Calculated properties

We ran r²SCAN on the (100) surface of SrTeF6 (space group C2/m) (8.9 Å film) and found that its E_vac − E_CBM is 2.2 eV.

We ran PET-OMat-S (machine-learned potential) on an Al-for-Ge substitution (Al_Ge) (4-fold site) in SrAu2Ge2 (space group Cmme, no. 67) (1 in 12) and found that its ΔE_sub is -0.4 eV.

Experimentally, undoped In2Ge2O7 (C2/m) has a band gap of 4.43 eV. We ran GW (G0W0 from r2SCAN) on Cr substituting for Ge in thortveitite-type In2Ge2O7 (space group C2/m) (1 in 8) (remark: doubtful) and found that its calculated max. energy gap near E_F is 2.097 eV.

When the (10-10) facet of α-lithium iodate (9.4 Å film) is calculated with HSE06@PBE, the calculated minimum direct band gap is 5.269 eV.